Calculated properties

According to r2SCAN, interphase-boundary diffusion of Si along coincidence-matched Cu(111)/N-terminated WC-prototype TaN(0001) (domain-matched at 4:3 surface unit cells, 30° twist, TaN carrying strains of -0.6% and -0.6%) (remark: this method missed its lab check; an idealized interface) has an E_m of the substitutional Si–Cu vacancy pair along [-101] of 0.91 eV and an E_m of the substitutional Si–Cu vacancy pair along [1-21] of 0.91 eV.